Simulation summary

At the optPBE-vdW level, the (101) surface of CeCuOTe (P4/nmm) (11.1 Å film) shows a density of states N(E) averaged over approximately EF ± 0.2 eV of 1.343 states/eV per atom, a spin polarization near the Fermi level of 98.91 % and a maximum local spin moment of 0.947 Bohr magnetons.

At the r2SCAN meta-GGA level, the (100) face of IrPt₃ (No. 129) (5.5 Å film) (remark: doubtful) shows a density of states N(E) averaged over approximately EF ± 0.2 eV of 1.371 states/eV per atom.